Simulation summary

1. surface-fluorinated monoclinic HfO<sub>2</sub>(-111) (F coverage: 18.3 atoms/nm²), reaction Hf(CO)* + 4 F* → Hf vacancy + HfF4(CO)(g) at a top Hf atom (originally bonded to already come out onto the surface, 6.3 Å from its site, and has 6 F), with surface reconstruction, 1.31 nm² surface cell: RPBE//r2SCAN+rVV10 (remark: not checked against measurements; a state may be metastable; the surface has many rebuilt forms, and lower ones may exist; the surface is metastable, as it has a lower form) E<sub>des</sub>(etch product) -0.12 eV